Simulation summary

rocksalt stannous telluride (space group Fm-3m)
functional: PET-MAD-S 1.6 (machine-learned potential)
relative energy E_rel (reference: I4/mmm structure): -25.78 meV/atom

AuIr3 (space group R-3m)
functional: DFT-LDA
remark: doubtful: it includes the strain energy of another functional's geometry
relative energy E_rel (reference: I4/mmm structure): -170.2 meV/atom

fcc indium metal
functional: PET-OMAD-S (machine-learned potential)
remark: doubtful
relative energy E_rel (reference: I4/mmm structure): 0.040 meV/atom